Simulation summary

Crystal  System  Method  Result
[Al(C6H4O2)(OH)(H2O)3]⁰(aq)  octahedral, singlet, ligand bound by 2 phenolic O; ligand, in any protonation state: catecholate  ωB97M-V/SMD//B3LYP-D4 with no outer waters  Wiberg bond order from Al to the ligand's phenolic O 0.46; Wiberg bond order from Al to hydroxide 0.57; lowest Wiberg bond order from Al to water 0.29; highest Wiberg bond order from Al to water 0.31
dication [Al(C6H5O3)(H2O)4]²⁺ in water  octahedral, singlet, ligand bound by 1 carbonyl O and 1 phenolic O; ligand, in any protonation state: maltolate  ωB97M-V/SMD//B3LYP-D4 with no outer waters  Wiberg bond order from Al to the ligand's phenolic O 0.47; Wiberg bond order from Al to the ligand's carbonyl O 0.41; lowest Wiberg bond order from Al to water 0.35; highest Wiberg bond order from Al to water 0.36